- bare Ru(0001), hexafluoroacetylacetone (enol) adsorbed, 1.01 nm² cell: r2SCAN+rVV10 change in the cell's dipole moment on adsorption (positive if its positive end points outward) -0.07 e Å, change in work function on adsorption 0.08 eV, zero-point correction to the adsorption energy -0.04 eV, harmonic entropy of adsorption (250 °C, 1 bar) -228 J/(mol K)
- bare Pt(111), trimethoxy(propyl)silane adsorbed, 1.07 nm² cell: r2SCAN+rVV10 (remark: its electronic state is in doubt) change in the cell's dipole moment on adsorption (positive if its positive end points outward) 0.85 e Å, change in work function on adsorption -1.43 eV, zero-point correction to the adsorption energy 0.00 eV, harmonic entropy of adsorption (250 °C, 1 bar) -223 J/(mol K)